## hydroxylated ZrO2(-111) in the monoclinic phase, with 4.5 bridging OH/nm², reaction Hf(OtBu)4 → Hf(OtBu)3* + OtBu* (Hf(OtBu)4 = tetrakis(tert-butoxo)hafnium), 1.33 nm² cell, gas at 10 Pa
transition-state theory on optB88-vdW//r2SCAN+rVV10 results
remark: r2SCAN+rVV10 missed its lab check on sticking probabilities; a lower path may exist; crowded by its periodic images; includes a rearrangement of the surface; the saddle may be that of another motion; with estimated vibrations
log k (base 10, k in s⁻¹) for the surface reaction from the adsorbed state at 250 °C: 3.6

## a-SiO2 (4.1 OH/nm²), reaction O-H* + Mo(cht)(CO)3 → O-Mo(CO)3(cht·H)* (Mo(cht)(CO)3 = tricarbonyl(cycloheptatriene)molybdenum) at a full inhibitor layer of bis(dimethylamino)dimethylsilane (bound by SiMe2(NMe2)2 + H* → SiC4H12N* + C2H7N; 2.1 per nm²), 1.45 nm² cell, gas at 10 Pa
transition-state theory on rev-vdW-DF2//r2SCAN+rVV10 results
remark: not checked against measurements; one patch of a glass that a learned potential made; the slab has a lower form; with estimated vibrations
log k (base 10, k in s⁻¹) for the surface reaction from the adsorbed state at 250 °C: -4.4

## W (110), bare, reaction AlMe2(OiPr) → AlMe(OiPr)* + Me* (AlMe2(OiPr) = isopropoxodimethylaluminium) at a full inhibitor layer of bis(dimethylamino)dimethylsilane (bound by SiMe2(NMe2)2 → SiC4H12N* + C2H6N*; 1.3 per nm²), 1.48 nm² cell, gas at 10 Pa
transition-state theory on rev-vdW-DF2//r2SCAN+rVV10 results
remark: not checked against measurements; from a constrained structure, not a true saddle; the inhibitors move aside, over an unknown barrier; the top may be a constrained point on the way into the layer; with estimated vibrations
log k (base 10, k in s⁻¹) for the surface reaction from the adsorbed state at 250 °C: -4.1

## a-HfO2 (6.7 OH/nm²), reaction O-H* + HfCp2Cl2 → O-Hf(C5H5)Cl2* + CpH (HfCp2Cl2 = dichlorobis(cyclopentadienyl)hafnium) at a full inhibitor layer of bis(dimethylamino)dimethylsilane (bound by SiMe2(NMe2)2 + H* → SiC4H12N* + C2H7N; 1.7 per nm²), 1.19 nm² cell, gas at 10 Pa
transition-state theory on optB88-vdW//r2SCAN+rVV10 results
remark: not checked against measurements; from a constrained structure, not a true saddle; one patch of a glass that a learned potential made; with estimated vibrations
log k (base 10, k in s⁻¹) for the surface reaction from the adsorbed state at 250 °C: -12.2

## a-TiO2 (4.1 OH/nm²), reaction [C5H5N]H* + HfCl4 → [C5H5N]HfCl3* + HCl at a full inhibitor layer of pyridine (bound by pyridine + H* → C5H6N*; 1.4 per nm²), less one molecule per cell,, 1.46 nm² cell, gas at 10 Pa
transition-state theory on rev-vdW-DF2//r2SCAN+rVV10 results
remark: not checked against measurements; one patch of a glass that a learned potential made; with estimated vibrations
log k (base 10, k in s⁻¹) for the surface reaction from the adsorbed state at 250 °C: -13.1

## a-Si3N4 with 4.3 NH2/nm² and 4.3 NH/nm², reaction [C2H3O2]* + Ru(dmbd)(CO)3 → [C2H3O2]Ru(dmbd)(CO)2* + CO (Ru(dmbd)(CO)3 = tricarbonyl(2,3-dimethylbutadiene)ruthenium) at a full inhibitor layer of acetic acid (bound by AcOH + NH2* → C2H3O2* + NH3; 4.3 per nm²), 1.16 nm² cell, gas at 10 Pa
transition-state theory on rev-vdW-DF2//r2SCAN+rVV10 results
remark: not checked against measurements; from a constrained structure, not a true saddle; its edge-sharing tetrahedra may be unusually reactive; one patch of a glass that a learned potential made; the slab has a lower form; the true top may be higher; with estimated vibrations
log k (base 10, k in s⁻¹) for the surface reaction from the adsorbed state at 250 °C: -8.6

## amorphous Si2N2O surface terminated with 1.7 NH2, 3.4 OH and 3.4 NH groups per nm², reaction OH* + BuSH → SBu* + H2O (BuSH = butanethiol), 1.18 nm² cell, gas at 10 Pa
transition-state theory on ωB97M-V//r2SCAN+rVV10 results
remark: r2SCAN+rVV10 missed its lab check on sticking probabilities; its edge-sharing tetrahedra may be unusually reactive; one patch of a glass that a learned potential made; the slab has a lower form; with estimated vibrations
log k (base 10, k in s⁻¹) for the surface reaction from the adsorbed state at 250 °C: -4.5

## TiN(111), with a full layer of O in the places of the next N, and H on one O in three, reaction O-H* + Ru(tmm)(CO)3 → O-Ru(CO)3(tmm·H)* (Ru(tmm)(CO)3 = tricarbonyl(trimethylenemethane)ruthenium) at a full inhibitor layer of trimethoxy(propyl)silane (bound by Si(nPr)(OMe)3 + H* → SiC5H13O2* + CH4O; 1.8 per nm²), 1.62 nm² cell, gas at 10 Pa
transition-state theory on rev-vdW-DF2//r2SCAN+rVV10 results
remark: not checked against measurements; from a constrained structure, not a true saddle; with estimated vibrations
log k (base 10, k in s⁻¹) for the surface reaction from the adsorbed state at 250 °C: -4.6

## (3 NH2 + 1 NH3) per 4 top Al atoms on AlN(0001), reaction MoCl5 → MoCl4(NH)* + Cl* (in which its Mo-Cl bond parts, with what it took from the surface in brackets), 1.00 nm² cell, gas at 10 Pa
transition-state theory on HSE06-D3(BJ)//r2SCAN+rVV10 results
remark: r2SCAN+rVV10 missed its lab check on sticking probabilities; includes a surface proton's move; other bonds change too; the polar slab has an unscreened field; with estimated vibrations
log k (base 10, k in s⁻¹) for the surface reaction from the adsorbed state at 250 °C: -2.3

## amorphous Al2O3 with 7.2 OH per nm², reaction Mo(MeCp)(CO)2(NO) → Mo(MeCp)(CO)(NO)* + CO (Mo(MeCp)(CO)2(NO) = dicarbonyl(methylcyclopentadienyl)(nitrosyl)molybdenum) at a full inhibitor layer of acetylacetone (enol) (bound by Hacac + OH* → C5H7O2* + H2O; 3.6 per nm²), 1.11 nm² cell, gas at 10 Pa
transition-state theory on optB88-vdW//r2SCAN+rVV10 results
remark: not checked against measurements; a surface atom is drawn up, over an unknown barrier; an unconfirmed saddle; one patch of a glass that a learned potential made; the slab has a lower form; with estimated vibrations
log k (base 10, k in s⁻¹) for the surface reaction from the adsorbed state at 250 °C: -10.8

## Mo native oxide, modeled as a-MoO3 with 4.1 OH/nm², reaction Ru(EtCp)(NC4H4) → C11H12NRu* + H* (by C-H scission; Ru(EtCp)(NC4H4) = (ethylcyclopentadienyl)(pyrrolyl)ruthenium), 1.46 nm² cell, gas at 10 Pa
transition-state theory on HSE06-D3(BJ)//r2SCAN+rVV10 results
remark: r2SCAN+rVV10 missed its lab check on sticking probabilities; an upper limit; from a constrained structure, not a true saddle; its electronic state is in doubt; one patch of a glass that a learned potential made; with estimated vibrations
log k (base 10, k in s⁻¹) for the surface reaction from the adsorbed state at 250 °C: -21.8

## Ru (0001), bare, reaction [C6H15O3Si]* + Hf(NMe2)4 → NMe2* + [C6H15O3Si]Hf(NMe2)3* (Hf(NMe2)4 = tetrakis(dimethylamido)hafnium) at a full inhibitor layer of trimethoxy(propyl)silane (bound by Si(nPr)(OMe)3 → SiC6H15O3* + ½ H2; 1.9 per nm²), 1.57 nm² cell, gas at 10 Pa
transition-state theory on rev-vdW-DF2//r2SCAN+rVV10 results
remark: not checked against measurements; an unconfirmed saddle; with estimated vibrations
log k (base 10, k in s⁻¹) for the surface reaction from the adsorbed state at 250 °C: -9.9

## Mo (110), bare, reaction [C5HF6O2]* + Mo(CO)6 → [C5HF6O2]Mo(CO)5* + CO at a full inhibitor layer of hexafluoroacetylacetone (enol) (bound by Hhfac → C5HO2F6* + ½ H2; 2.6 per nm²), 1.54 nm² cell, gas at 10 Pa
transition-state theory on optB88-vdW//r2SCAN+rVV10 results
remark: not checked against measurements; a higher saddle may lie on the way; an unconfirmed saddle; with estimated vibrations
log k (base 10, k in s⁻¹) for the surface reaction from the adsorbed state at 250 °C: -21.1

## bare C54-TiSi2(001), reaction Hf(NMe2)4 → Hf(NMe2)3* + NMe2* (Hf(NMe2)4 = tetrakis(dimethylamido)hafnium) at a full inhibitor layer of trimethoxy(propyl)silane (bound by Si(nPr)(OMe)3 → SiC5H13O2* + CH3O*; 1.3 per nm²), 1.57 nm² cell, gas at 10 Pa
transition-state theory on optB88-vdW//r2SCAN+rVV10 results
remark: not checked against measurements; from a constrained structure, not a true saddle; the slab has a lower form; with estimated vibrations
log k (base 10, k in s⁻¹) for the surface reaction from the adsorbed state at 250 °C: -11.2

## Pt (111), bare, reaction Hf(OtBu)4 → Hf(OtBu)3* + OtBu* (Hf(OtBu)4 = tetrakis(tert-butoxo)hafnium), 1.67 nm² cell, gas at 10 Pa
transition-state theory on rev-vdW-DF2//r2SCAN+rVV10 results
remark: this method missed its lab check on sticking probabilities; its electronic state is in doubt; the saddle may be that of another motion; with estimated vibrations
log k (base 10, k in s⁻¹) for the surface reaction from the adsorbed state at 250 °C: 6.0

## Si(100)-(2×1):H with one H per dimer atom, reaction Si-H* + SiHCl3 → Si-SiHCl2* + HCl, 1.18 nm² cell, gas at 10 Pa
transition-state theory on HSE06-D3(BJ)//r2SCAN+rVV10 results
remark: r2SCAN+rVV10 missed its lab check on sticking probabilities; with estimated vibrations
log k (base 10, k in s⁻¹) for the surface reaction from the adsorbed state at 250 °C: -5.4

## a-Ta2O5 (4.7 OH/nm²), reaction [C5H7O2]* + Ru(tmm)(CO)3 → [C5H7O2]Ru(tmm)(CO)2* + CO (Ru(tmm)(CO)3 = tricarbonyl(trimethylenemethane)ruthenium) at a full inhibitor layer of acetylacetone (enol) (bound by Hacac + OH* → C5H7O2* + H2O; 3.1 per nm²), 1.27 nm² cell, gas at 10 Pa
transition-state theory on ωB97M-V//r2SCAN+rVV10 results
remark: not checked against measurements; an unconfirmed saddle; one patch of a glass that a learned potential made; the slab has a lower form; with estimated vibrations
log k (base 10, k in s⁻¹) for the surface reaction from the adsorbed state at 250 °C: -8.1

## bare Cu(111), reaction [C5H7O2]* + Hf(NEtMe)4 → NEtMe* + [C5H7O2]Hf(NEtMe)3* (Hf(NEtMe)4 = tetrakis(ethylmethylamido)hafnium) at a full inhibitor layer of acetylacetone (enol) (bound by Hacac → C5H7O2* + ½ H2; 2.7 per nm²), 1.48 nm² cell, gas at 10 Pa
transition-state theory on rev-vdW-DF2//r2SCAN+rVV10 results
remark: not checked against measurements; from a constrained structure, not a true saddle; with estimated vibrations
log k (base 10, k in s⁻¹) for the surface reaction from the adsorbed state at 250 °C: 3.2

## Cu2O(100) with 5.6 bridging OH/nm² (model of native copper oxide), reaction O-H* + Ru(tmm)(CO)3 → O-Ru(CO)3(tmm·H)* (Ru(tmm)(CO)3 = tricarbonyl(trimethylenemethane)ruthenium) at a full inhibitor layer of bis(dimethylamino)dimethylsilane (bound by SiMe2(NMe2)2 + H* → SiC4H12N* + C2H7N; 1.4 per nm²), 1.43 nm² cell, gas at 10 Pa
transition-state theory on rev-vdW-DF2//r2SCAN+rVV10 results
remark: not checked against measurements; with estimated vibrations
log k (base 10, k in s⁻¹) for the surface reaction from the adsorbed state at 250 °C: -1.2